Simulation summary

Calculations on monoclinic Zn₂MgCdS₃Se in Pm, no. 6 with LDA yield an excess enthalpy over a mechanical mixture of Pmm2 Zn₂Cd₂S₃Se and Pmm2 Zn₂Mg₂S₃Se of -0.912 meV atom⁻¹.